DFT results

the gas-phase protolysis MoHCp(CO)3 + HCOOH → Mo(HCOO)Cp(CO)3 + H2
functional: PW6B95-D3(BJ)//ωB97X-D3(BJ)
remark: the same calculation in ωB97M-V missed its lab check on activation energies
enthalpy of activation at 298 K (singlet pathway, from separated reactants): 159.6 kJ mol⁻¹

H diffusion into the stepped Ir(211) surface, adsorbed hydrogen at 15.1 atoms per nm² (11 per cell), only the most loosely bound atom below the surface, moving from its most favorable site at most 2.15 Å deep to the most favorable one between 2.15 and 4.3 Å deep
functional: RPBE on rescaled rev-vdW-DF2 geometries
remark: not checked against measurements; not the effective barrier, as the route passes a lower minimum that would trap the atom
ETS − EIS without zero-point energy: 0.36 eV

a single Mg adatom on bare GaAs(110)
functional: transition-state theory on rev-vdW-DF2 with r2SCAN+rVV10's prefactor
remark: the same calculation in r2SCAN+rVV10 missed its lab check on barriers
per-path rate constant for hopping in the direction with the second-lowest barrier at 25 °C: 1.8e-05 s⁻¹
per-path rate constant for hopping in the direction with the second-lowest barrier at 100 °C: 0.059 s⁻¹
per-path rate constant for hopping in the direction with the second-lowest barrier at 250 °C: 590 s⁻¹
per-path rate constant for hopping in the direction with the second-lowest barrier at 400 °C: 97000 s⁻¹

substitutional Au on the Si site with added H near the Si4O5N2/Si(001) interface, located in Si, interface 1 at a distance of 3.4 Å
functional: DFT (r2SCAN)
remark: one site in one model; shallow levels aren't counted
equilibrium charge state at EF = E_VBM of Si: 0.00 e
q(EF = EC), Si: -1 e

Mo(110) with one threefold-site O atom per two top-layer Mo atoms (2×1 periodicity), surface Mo atom (bonded to O and 10 Mo, and to N of the adsorbate; 1.0 Å below the adsorbate-free surface's top heavy atom) beside reacted Hf(NEt2)4 (split into C12H30HfN3 (on O) and C4H10N (on Mo)), surface coverage 0.55 nm⁻²
functional: r2SCAN on r2SCAN+rVV10 geometries
remark: other products may be lower
ground-state Bader charge of Mo: 0.65 e
net Bader charge of the core-ionized molybdenum atom, core-hole charge included: 0.20 e

GaN(10-10) with every surface Ga capped by one NH2 and every surface N by one H, reaction N-GaMe2* + N2H4 → N-GaMe(NHNH2)* + CH4 (co-reactant's ligand exchange; following N-H* + GaMe3 → N-GaMe2* + CH4; the grafted Ga is bonded to one N and one NH2 of the surface), A_cell = 0.99 nm²
functional: transition-state theory on HSE06-D3(BJ)//r2SCAN+rVV10
remark: r2SCAN+rVV10 missed its lab check on barriers
base-10 logarithm of the forward reaction rate constant (s⁻¹) from the adsorbed complex at 100 °C: -12.6
base-10 logarithm of the forward reaction rate constant (s⁻¹) from the adsorbed complex at 200 °C: -7.2
base-10 logarithm of the forward reaction rate constant (s⁻¹) from the adsorbed complex at 300 °C: -3.7
base-10 logarithm of the forward reaction rate constant (s⁻¹) from the adsorbed complex at 400 °C: -1.2

(001)-oriented anatase TiO2 after surface hydroxylation (4.7 × 10¹⁴ terminal OH groups/cm²), O atom (bonded to C and Si, and to Ti of the surface; one of 2 alike) of intact adsorbed Si(nPr)(OMe)3, surface coverage 0.78 nm⁻²
functional: r2SCAN ΔSCF on r2SCAN+rVV10 geometries
remark: its lab check passed, but had no case like this; the real surface's full reconstruction is left out
O 1s binding energy (referenced to the vacuum level of the adsorbate-free surface, calibrated to one measured line): 537.63 eV
O 1s CLS relative to the substrate component: 1.98 eV
O 1s initial-state shift vs. the substrate line: 0.61 eV
O 1s XPS shift due to final-state effects, measured from the substrate's own peak: 1.37 eV

m-HfO2, Mg-Zr pair (Mg(Hf)–Zr(Hf)), charge -1, spin 1/2, about C1 symmetry, nucleus: O with 1 Zr at 1.97 Å, 1 Mg at 2.02 Å and 1 Hf at 2.07 Å, 2.77 Å from the atom with the most spin
functional: hybrid DFT (HSE06)
remark: this charge is never the stable one
¹⁷O A_iso: -4.91 MHz
¹⁷O anisotropic hfi parameter (A∥ − a)/2: -3.73 MHz
¹⁷O quadrupole coupling constant: 0.79 MHz
η_EFG: 0.80
Voronoi spin population of the atom: 0.020 electrons
net s-electron spin within the atom's projector augmented-wave sphere: 0.001 electrons

amorphous In-Zn oxide (In:Zn = 2:1), O atom (neighbours In at 2.04 Å (which has 4 O), In at 2.11 Å (6 O), In at 2.20 Å (5 O); 2.5 Å from the defect) at interstitial H (charge -1; as H on metal; nearest metals In at 1.8 Å, In at 1.8 Å, In at 3.2 Å, In at 3.5 Å and In at 3.6 Å)
functional: r2SCAN ΔSCF
remark: not checked against measurements; a learned potential made the glass; usually not the lowest form at this charge; includes a lasting rearrangement of the glass; without the cell's charged background, about 0.2 eV higher per unit of positive charge
O 1s XPS binding energy shift vs. the mean over O atoms in the defect-free film: -0.55 eV

4H-SiC, F substitutional on C next to a vanadium substitutional on Si, 4H polytype, charge 0, spin 1, on the hexagonal site of Si and the quasi-cubic site of C, about Cs symmetry, nucleus: Si with 4 C at 1.85 to 1.91 Å, 3.09 Å from the atom with the most spin, mean of 2 alike
functional: PBEsol on HSE06 geometries
Voronoi spin population of the atom: 0.019 electrons

a rearranged form of bare β-Si3N4(0001), after adsorbing 5.3 H per nm², 1.50 nm² cell
functional: r2SCAN+rVV10
remark: a rebuilt layer, which a real surface needn't reach; from a provisional projection
baseline mean ICOHP per surviving N–Si back bond, prior to modification, surface N that goes on to bond 1 added H: -10.50 eV
mean ICOHP of remaining nitrogen–silicon back bonds after the modification at surface N attached to 1 added H: -8.15 eV

MgZnSe2 (P-4m2), Ir on Zn's site, an ordered alloy
functional: hybrid DFT (HSE06)
nearest-neighbour Ir–Se distance, charge state -1: 2.44 Å
off-center distance of the Ir dopant, charge state -1: 0.50 Å

BN (F-43m), Al migration by the interstitial mechanism, path: the lowest for long-range travel, charge +3
functional: DFT (PBEsol)
remark: not checked against measurements
diffusion barrier: 2.51 eV
pressure derivative of the migration barrier, dE_m/dP: 1.4 Å3
rate of change of the diffusion barrier with equibiaxial tensile strain in the (001) plane: -52 meV/%
minimum strain derivative of the migration barrier over orientations, uniaxial stress along [110] (tensile strain positive): -140 meV/%
(∂Em/∂ε)_max over orientations, uniaxial stress along [110], tension positive: 87 meV/%

S vacancy near the interface of an amorphous HfO2 layer on a MoS2 monolayer, depth 1.5 Å in the MoS2 monolayer from interface 1, 3 Mo neighbours
functional: r2SCAN+rVV10
remark: one site in one model; a nearby site is lower; a lower state of another sort isn't counted; a broken-symmetry spin state; the same calculation in HSE06 missed its lab check
(0/-1) charge transition level above the VBM of monolayer MoS2: 1.30 eV

gas-phase ion-pair formation e⁻ + TiF3(NMe2) → TiF3⁻ + NMe2⁺ (rearranged) + e⁻
functional: B2GP-PLYP-D3(BJ)//ωB97X-D3(BJ)
remark: not checked against measurements
thermochemical threshold Eth(0 K): 8.12 eV

GeH4 adsorbed on Si0.5Ge0.5(100) with OH on the Si and H on the Ge of each dimer, on alternate sides of the row, molecular adsorption, coverage 0.82 nm⁻²
functional: r2SCAN+rVV10
remark: one random arrangement of the alloy
distortion energy of the surface on adsorption: 0.01 eV
adsorbate deformation energy: 0.01 eV
interaction energy of adsorbate and substrate frozen in their adsorbed geometries: -0.29 eV
nonlocal vdW term of the adsorption energy: -0.16 eV
change in zero-point energy upon adsorption: 0.04 eV
highest harmonic wavenumber of the adsorbate: 2181 1/cm